Formula	Case	Theory	Remark	C_Q (e²qQ/h) of ¹⁷O [MHz]
low-density a-InGaZnO4 (ρ = 5.24 g/cm³)	O atom (bonded to 1 In and 2 Ga; 3.10 Å from the defect) at an O vacancy (charge 0; the missing O was bonded to 2 Ga and 1 Zn; nearest metals Ga at 1.5 Å, Ga at 1.6 Å, Zn at 1.9 Å, Zn at 3.1 Å and Ga at 3.7 Å)	LAK on r2SCAN geometries	such values missed their lab check; a learned potential made the glass	5.47